* Ba₃Mn₂Ge₄O₁₄ in C2, no. 5: r2SCAN+U elastic modulus c11 147 GPa, elastic modulus c12 69.2 GPa, elastic modulus c13 60.5 GPa, elastic modulus c22 167 GPa, elastic modulus c23 59.1 GPa, elastic modulus c33 147 GPa
* Au₄Ge in P4/nbm, no. 125: r²SCAN (remark: elastically unstable) elastic modulus c11 174 GPa, elastic modulus c12 119 GPa, elastic modulus c13 99.4 GPa, elastic modulus c33 119 GPa, elastic modulus c44 -18.6 GPa, elastic modulus c66 50.2 GPa
* YCo2NiGa4 in R-3m: r²SCAN elastic modulus c11 228 GPa, elastic modulus c12 82.4 GPa, elastic modulus c13 56.0 GPa, elastic modulus c33 170 GPa, elastic modulus c44 65.0 GPa, elastic modulus c14 -35.9 GPa
* Hf₃NbRu₄ in Pmmm, no. 47: r²SCAN elastic modulus c44 119 GPa, elastic modulus c55 84.4 GPa, elastic modulus c66 83.6 GPa
* Ca₈Zn₂Ga in C2/m, no. 12: r²SCAN elastic modulus c46 2.7 GPa
* VCrNiIr in Pmmm, no. 47: r²SCAN elastic modulus c11 286 GPa, elastic modulus c12 169 GPa, elastic modulus c13 182 GPa, elastic modulus c22 266 GPa, elastic modulus c23 140 GPa, elastic modulus c33 370 GPa
* Ta₂V₃Mn in P6₃/mmc, no. 194: r²SCAN elastic modulus c11 353 GPa, elastic modulus c12 148 GPa, elastic modulus c13 175 GPa, elastic modulus c33 351 GPa, elastic modulus c44 94.1 GPa
* Sr2Zn5In in Cmcm: r²SCAN elastic modulus c11 83.4 GPa, elastic modulus c12 24.4 GPa, elastic modulus c13 37.8 GPa, elastic modulus c22 77.3 GPa, elastic modulus c23 27.1 GPa, elastic modulus c33 89.6 GPa
* V₂O₃(SeO₄)₂ in C2/c, no. 15: r²SCAN elastic modulus c46 -10.6 GPa
* Pd2AuGa in P4/mmm: r²SCAN elastic modulus c11 227 GPa, elastic modulus c12 124 GPa, elastic modulus c13 144 GPa, elastic modulus c33 228 GPa, elastic modulus c44 79.7 GPa, elastic modulus c66 63.1 GPa
* poitevinite (CuSO₄·H₂O): r²SCAN elastic modulus c45 -4.6 GPa, elastic modulus c46 -2.0 GPa, elastic modulus c56 -9.6 GPa
* SrTm₂O₄ in Pnma, no. 62: r²SCAN elastic modulus c44 80.7 GPa, elastic modulus c55 70.0 GPa, elastic modulus c66 67.9 GPa
* C₁₂H₈CdN₂O₅ in P1̄, no. 2: r2SCAN+rVV10 elastic modulus c11 41.3 GPa, elastic modulus c12 13.6 GPa, elastic modulus c13 9.6 GPa, elastic modulus c22 97.8 GPa, elastic modulus c23 26.4 GPa, elastic modulus c33 108 GPa
* Ca₂RhZn in Amm2, no. 38: r²SCAN elastic modulus c11 74.0 GPa, elastic modulus c12 30.4 GPa, elastic modulus c13 32.8 GPa, elastic modulus c22 66.4 GPa, elastic modulus c23 28.9 GPa, elastic modulus c33 68.2 GPa
* CuAgAuAl in F4̄3m, no. 216: r²SCAN elastic modulus c11 147 GPa, elastic modulus c12 136 GPa, elastic modulus c44 75.8 GPa
* La₂HfO₅ in Cmcm, no. 63: r²SCAN elastic modulus c44 41.0 GPa, elastic modulus c55 41.6 GPa, elastic modulus c66 1.5 GPa